First-principles data

Formula; Symmetry; Method; Computed band gap Eg [eV]; measured
SnSrN2; I-42d, #122; HSE06; 2.18; -
As2Te3; P21/c, #14; r2SCAN; 1.04; band gap 1.0 eV
HgPd; P4/nmm, #129; r2SCAN; 0.00; -
TlF; Fm-3m; rev-vdW-DF2; 2.10; -
Tc2MoSi2; I4mm, #107; PBEsol; 0.00; -
GeTe; P63mc, #186; DD-RSH-CAM with spin-orbit coupling; 1.23; GeTe (R3m): optical gap 0.8 eV (crystalline, approximate absorption edge, probably Burstein-shifted above the true gap)
Tl4SeCl2; I-42d, #122; r2SCAN+rVV10; 1.36; -
BiLiSe2; R-3m, #166; HSE06; 1.57; -